According to r2SCAN meta-GGA, Ag₅Ga₆O₁₂ (P-3m1, no. 164) has a ρ of 6.76 g/cm³, a formation energy with respect to competing phases of 52 meV/atom, a crystal binding energy relative to isolated atoms of 4.26 eV per atom and a density of states at the Fermi level of 0.30 per eV per atom.
At the r2SCAN meta-GGA level, CsSc3Os2Sn (I4/mmm) shows a ρ of 7.21 g/cm³, a formation energy with respect to competing phases of 95 meV/atom, a crystal binding energy relative to isolated atoms of 5.00 eV per atom and a density of states at the Fermi level of 0.48 per eV per atom.
At the r2SCAN+rVV10 level, CdF₆Sn (R-3, no. 148) shows a ρ of 5.06 g/cm³, a formation energy with respect to competing phases of -58 meV/atom and a crystal binding energy relative to isolated atoms of 3.94 eV per atom.
At the r2SCAN meta-GGA level, V₂CH₂ (C2/m, no. 12) shows a ρ of 4.05 g/cm³, a crystal binding energy relative to isolated atoms of 4.61 eV per atom and a density of states at the Fermi level of 0.543 per eV per atom.